tetragonal PbTiO₃, at 8 GPa / PBE / hole eff. mass (directional harmonic avg.): 0.453 m_e
Ge1 Mg2 N4 Si1 (Pc, no. 7) / r2SCAN / hole eff. mass (directional harmonic avg.): 1.665 m_e
Br4 Cs2 Pd1 (P4/mmm, no. 123) / RPBE (remark: doubtful) / hole eff. mass (directional harmonic avg.): 6.067 m_e
Bi1 Rb3 (Fm3̄m, no. 225), at 2 GPa / WC / hole eff. mass (directional harmonic avg.): 0.690 m_e
ordered Ba₀.₂₅Sr₀.₇₅F₂ (Pm3̄m, no. 221) / GLLB-SC / hole eff. mass (directional harmonic avg.): 1.384 m_e
ordered In₀.₄Ga₀.₆P (R3m, no. 160) / PBEsol / hole eff. mass (directional harmonic avg.): 0.180 m_e
Hf2ZrS6 (R-3) / PBE / hole eff. mass (directional harmonic avg.): 0.664 m_e
Al2 La1 Lu1 O6 (P4/nbm, no. 125) / PBEsol / hole eff. mass (directional harmonic avg.): 1.127 m_e